DFT results

## interstitial H in amorphous In-Ga oxide (In:Ga = 1:5), 180-atom sample no. 1
DD-PBE0 + transition-state theory with r²SCAN prefactors results
remark: a learned potential made the glass; the activation energy is too high, to judge by measurements
log₁₀(D₀ / cm² s⁻¹) for charge state +1, 100–400 °C: -1.5

## a-In-Ga-O (In:Ga = 1:1) containing an H_i defect, 180-atom supercell, sample 3
HISS + transition-state theory with r²SCAN prefactors results
remark: a learned potential made the glass; the activation energy is too high, to judge by measurements
log₁₀(D₀ / cm² s⁻¹) for charge state +1, 100–400 °C: -0.8

## low-density a-InGaZnO<sub>4</sub> (5.53 g/cm³) with interstitial H, 168-atom supercell, sample 7
DD-PBE0 + transition-state theory with r²SCAN prefactors results
remark: a learned potential made the glass; the activation energy is too high, to judge by measurements
log₁₀(D₀ / cm² s⁻¹) for charge state +1, 100–400 °C: -1.0

## H interstitial in amorphous In-Ga-Zn-O (In:Ga:Zn = 2:3:1), 174-atom supercell, sample 6
HISS + transition-state theory with r²SCAN prefactors results
remark: a learned potential made the glass; the activation energy is too high, to judge by measurements
log₁₀(D₀ / cm² s⁻¹) for charge state +1, 100–400 °C: -1.9